Calculated properties

Task: estimate the PBEsol result for tetragonal Cu2Ti3 (#139) (at p = 4 GPa).
Answer: volume 14.0 Å^3/atom

Q: What does PBEsol give for hexagonal AlAu3 (#187)?
A: The volume is 16.7 Å^3/atom.

Task: estimate the PET-OMAD-S (machine-learned potential) result for monoclinic BiNb3TaN3 (#8).
Answer: volume 14.6 Å^3/atom

Q: What does optB88-vdW give for trigonal GeSi2C3 (#156)?
A: The volume is 11.2 Å^3/atom.